Calculated properties

| compound | symmetry | theory | calculated direct band gap [eV] |
|---|---|---|---|
| LiH9C5O2 | P21/c | HSE06 | 7.08 |